Calculated properties

DFT (PBEsol) predicts that TaBiSnBaO6 (Cm) has a me* of 0.64 m_e. DFT (PBEsol) predicts that B2CSe (I-42d) has a me* of 0.32 m_e. vdW-DF-C09 predicts that SrGeSe2 (Cm) has a me* of 0.51 m_e. r2SCAN+D4 gives CsBaN3O6 (R3) a me* of 5.96 m_e. DFT (r2SCAN) gives SrRbAs (P4/nmm) a me* of 0.25 m_e. DFT (r2SCAN) gives YSc3O8 (Cm) a me* of 1.57 m_e. DFT (PBEsol) predicts that OsLiCl6 (P-1) (remark: doubtful: the gap is so narrow that the bands may be inverted) has a me* of 1.24 m_e. DFT (PBEsol) gives In2CdZnLi2Se6 (P1) a me* of 0.14 m_e. DFT (r2SCAN) gives Al2InPAs2 (I-4m2) (remark: doubtful) a me* of 0.16 m_e. GAM predicts that NbTl3O4 (Imm2) has a me* of 0.72 m_e. DFT-LDA gives Zn3HgS2Se2 (Pmm2) a me* of 0.08 m_e. OFR2 predicts that Cd2Ca2AsS2Cl (Imm2) has a me* of 0.19 m_e.